Calculations on CsSnI2Cl [P4/mmm] with WC (remark: doubtful: it includes the strain energy of another functional's geometry) yield a formation enthalpy of -1.22 eV per atom.
Calculations on CrO3 [Ama2] with r2SCAN+rVV10 yield a formation enthalpy of -1.66 eV per atom. When CrO3 (Ama2) is measured, the formation enthalpy is -590.4 kJ/mol.
Calculations on GaAl2As2Sb [Cm] with GGA-PBE yield a formation enthalpy of -0.33 eV per atom.
Calculations on β-AlGaO3 with DFT-LDA yield a formation enthalpy of -2.80 eV per atom.